First-principles data

Within PET-OMAD-S (machine-learned potential), Ga$_2$NP (C2/m) is found to have a volume of 15.5 Å³/atom.